Computed values

Compound  Symmetry  System  Functional  Remark  Result  experimental value
In2AlN2As  P3m1  -  LAK  doubtful  optical reflectivity at a wavelength of 589 nm 39.81 %; n at 589 nm 2.169; n at 193 nm 1.653  -
zirconium indium silicide Zr6InSi  P-6m2  -  mTASK  doubtful: the run may have ended in a false, metastable or unconverged electronic or spin state  optical reflectivity at a wavelength of 589 nm 52.38 %; n at 589 nm 3.131; optical extinction coefficient at a wavelength of 589 nm 3.039; n at 193 nm 1.885; optical extinction coefficient at a wavelength of 193 nm 2.166  -
titanium platinum oxide TiPtO4  Cmmm  -  rev-vdW-DF2  -  optical reflectivity at a wavelength of 589 nm 34.30 %; n at 589 nm 3.690; optical extinction coefficient at a wavelength of 589 nm 0.687; n at 193 nm 2.286; optical extinction coefficient at a wavelength of 193 nm 1.914; lowest q = 0 optical phonon frequency ν_opt (minus sign if imaginary) 48.74 cm^-1  -
ε1-copper germanide  Pmmn  -  DFT-PBEsol  -  optical reflectivity at a wavelength of 589 nm 56.17 %; n at 589 nm 3.226; optical extinction coefficient at a wavelength of 589 nm 3.403; n at 193 nm 1.433; optical extinction coefficient at a wavelength of 193 nm 2.110  -
Mn2FePtPd2  P4mm  +1.5% uniaxial strain along [110]  DFT-PBEsol  not the ground state  optical reflectivity at a wavelength of 589 nm 54.97 %; n at 589 nm 2.825; optical extinction coefficient at a wavelength of 589 nm 3.235; n at 193 nm 1.041; optical extinction coefficient at a wavelength of 193 nm 1.748  -
Cr3Ge  Pm-3n  -  SCAN  -  optical reflectivity at a wavelength of 589 nm 66.95 %; n at 589 nm 4.391; optical extinction coefficient at a wavelength of 589 nm 4.908; n at 193 nm 1.755; optical extinction coefficient at a wavelength of 193 nm 2.033  -
Zr3Ru  Pm-3n  -  DFT (LDA)  -  optical reflectivity at a wavelength of 589 nm 69.54 %; n at 589 nm 3.524; optical extinction coefficient at a wavelength of 589 nm 5.080; n at 193 nm 1.081; optical extinction coefficient at a wavelength of 193 nm 2.386  -
CrIrTe  Cmcm  at 6 GPa  rVV10  -  optical reflectivity at a wavelength of 589 nm 59.49 %; n at 589 nm 4.931; optical extinction coefficient at a wavelength of 589 nm 3.676; n at 193 nm 1.447; optical extinction coefficient at a wavelength of 193 nm 2.023  -
monoclinic CaGe2O5  -  -  HSE06+BSE  -  optical reflectivity at a wavelength of 589 nm 10.49 %; n at 589 nm 1.958  -
Mg-Ga-Sn compound Mg4GaSn5  P4/mmm  -  MS-PBEl  -  optical reflectivity at a wavelength of 589 nm 75.84 %; n at 589 nm 2.507; optical extinction coefficient at a wavelength of 589 nm 5.405; n at 193 nm 0.221; optical extinction coefficient at a wavelength of 193 nm 1.987  -
strontium copper oxide SrCu3O4  Pm-3n  -  BEEF-vdW  -  optical reflectivity at a wavelength of 589 nm 24.39 %; n at 589 nm 1.918; optical extinction coefficient at a wavelength of 589 nm 1.277; n at 193 nm 1.387; optical extinction coefficient at a wavelength of 193 nm 0.994  -
As2SSe2  C2/m  external pressure of 0.5 GPa  rev-vdW-DF2  -  optical reflectivity at a wavelength of 589 nm 55.29 %; n at 589 nm 5.300; optical extinction coefficient at a wavelength of 589 nm 2.779; n at 193 nm 0.917; optical extinction coefficient at a wavelength of 193 nm 1.770  As2SSe2 (amorphous) at ambient pressure: refractive index 2.7 (at 1550 nm)
Ta-Nb-W-Co compound Ta2NbWCo8  P-4m2  -  DFT-r2SCAN  doubtful: two programs disagree under PBEsol  optical reflectivity at a wavelength of 589 nm 62.79 %; optical extinction coefficient at a wavelength of 589 nm 3.893; optical extinction coefficient at a wavelength of 193 nm 2.426  -
silver copper chloride AgCuCl6  R-3  external pressure of 1.5 GPa  DFT-r2SCAN  -  optical reflectivity at a wavelength of 589 nm 52.90 %; n at 589 nm 1.406; optical extinction coefficient at a wavelength of 589 nm 2.480; n at 193 nm 1.791; optical extinction coefficient at a wavelength of 193 nm 0.142  -
Ni-Cu compound NiCu3  Pmm2  -  DFT-PBEsol  -  optical reflectivity at a wavelength of 589 nm 65.04 %; n at 589 nm 2.199; optical extinction coefficient at a wavelength of 589 nm 3.863; n at 193 nm 1.072; optical extinction coefficient at a wavelength of 193 nm 1.682  -
TiP-type HfAs  -  (0001) in-plane biaxial strain of +3%  DFT-PBEsol  -  optical reflectivity at a wavelength of 589 nm 45.29 %; n at 589 nm 2.827; n at 193 nm 1.840; optical extinction coefficient at a wavelength of 193 nm 2.403  -
Ni-Pt-Al compound NiPtAl2  P4/mmm  keeping the RhPtAl2 lattice  DFT-PBEsol  -  optical reflectivity at a wavelength of 589 nm 54.32 %; n at 589 nm 2.141; optical extinction coefficient at a wavelength of 589 nm 2.980; n at 193 nm 1.786; optical extinction coefficient at a wavelength of 193 nm 1.981  -
chromium ruthenium phosphide CrRuP  Pnma  external pressure of 7.5 GPa  DFT-PBEsol  doubtful: the smearing may have much effect on the result  optical reflectivity at a wavelength of 589 nm 60.62 %; n at 589 nm 4.073; optical extinction coefficient at a wavelength of 589 nm 3.954  -
calcium magnesium copper antimonide CaMgCu2Sb2  P-3m1  -  DFT-PBEsol  -  optical reflectivity at a wavelength of 589 nm 51.83 %; n at 589 nm 4.859; optical extinction coefficient at a wavelength of 589 nm 2.454; n at 193 nm 1.147; optical extinction coefficient at a wavelength of 193 nm 2.290  -
TiTaGe  P4/nmm  on the lattice of HfTaGe  DFT-r2SCAN  -  optical reflectivity at a wavelength of 589 nm 53.76 %; n at 589 nm 3.615; optical extinction coefficient at a wavelength of 589 nm 3.158; n at 193 nm 2.022; optical extinction coefficient at a wavelength of 193 nm 2.618  -
Ta-Fe-Ga compound TaFeGa5  P4/mmm  (001) in-plane biaxial strain of -1.5%  DFT-r2SCAN  -  optical reflectivity at a wavelength of 589 nm 49.23 %; n at 589 nm 3.350; optical extinction coefficient at a wavelength of 589 nm 2.733; n at 193 nm 1.637; optical extinction coefficient at a wavelength of 193 nm 3.183  -
HNiS2  Pmn21  -  BEEF-vdW  -  optical reflectivity at a wavelength of 589 nm 45.19 %; n at 589 nm 2.640; optical extinction coefficient at a wavelength of 589 nm 2.453; n at 193 nm 1.614; optical extinction coefficient at a wavelength of 193 nm 0.880  -
Hf2TiSe3Te3  P3m1  -  r2SCAN+rVV10  doubtful  optical reflectivity at a wavelength of 589 nm 33.54 %; optical extinction coefficient at a wavelength of 589 nm 1.460  -
Cu2NiAl3  P4/mmm  on the lattice of Ru2NiAl3  DFT-PBEsol  -  optical reflectivity at a wavelength of 589 nm 66.62 %; n at 589 nm 2.748; optical extinction coefficient at a wavelength of 589 nm 4.346; n at 193 nm 1.112; optical extinction coefficient at a wavelength of 193 nm 2.184  -
Nb-Pt compound NbPt  P2/m  keeping the NbRh lattice  BEEF-vdW  -  optical reflectivity at a wavelength of 589 nm 60.57 %; n at 589 nm 3.380; optical extinction coefficient at a wavelength of 589 nm 3.887; n at 193 nm 1.581; optical extinction coefficient at a wavelength of 193 nm 2.555  -
A15 Nb3Si  Pm-3n  +1.2% biaxial strain in the (111) plane  vdW-DF2  -  optical reflectivity at a wavelength of 589 nm 58.74 %; n at 589 nm 3.791; optical extinction coefficient at a wavelength of 589 nm 3.715; n at 193 nm 1.934; optical extinction coefficient at a wavelength of 193 nm 2.788  -
B2 NiTi  Pm-3m  at 8 GPa  vdW-DF-cx  -  optical reflectivity at a wavelength of 589 nm 32.81 %; n at 589 nm 2.936; optical extinction coefficient at a wavelength of 589 nm 1.410; n at 193 nm 0.737; optical extinction coefficient at a wavelength of 193 nm 2.100  -
titanium monoselenide  Pnma  (001) in-plane biaxial strain of -3.6%  DFT-r2SCAN  -  optical reflectivity at a wavelength of 589 nm 47.72 %; n at 589 nm 2.809; optical extinction coefficient at a wavelength of 589 nm 2.643; n at 193 nm 2.198; optical extinction coefficient at a wavelength of 193 nm 2.125  -
Pt4NiCu5  P4/mmm  +2% biaxial strain in the (001) plane  DFT-PBEsol  -  optical reflectivity at a wavelength of 589 nm 60.96 %; n at 589 nm 2.404; n at 193 nm 1.483; optical extinction coefficient at a wavelength of 193 nm 1.566  -
silver copper bromide AgCu2Br4  P-42m  external pressure of 1 GPa  DFT-r2SCAN  -  optical reflectivity at a wavelength of 589 nm 6.016 %; n at 589 nm 1.641; optical extinction coefficient at a wavelength of 589 nm 0.098; n at 193 nm 2.304; optical extinction coefficient at a wavelength of 193 nm 0.663  -
Ni5Ag4  I4/mmm  on the lattice of Pd5Ag4  DFT-r2SCAN  -  optical reflectivity at a wavelength of 589 nm 63.09 %; n at 589 nm 1.830; optical extinction coefficient at a wavelength of 589 nm 3.439; n at 193 nm 0.977; optical extinction coefficient at a wavelength of 193 nm 1.481  -
Ti2PSb  P63/mmc  uniaxially strained by -2% along [11-20]  MVS  -  optical reflectivity at a wavelength of 589 nm 43.66 %; n at 589 nm 2.909; optical extinction coefficient at a wavelength of 589 nm 2.318; n at 193 nm 1.886; optical extinction coefficient at a wavelength of 193 nm 1.944  -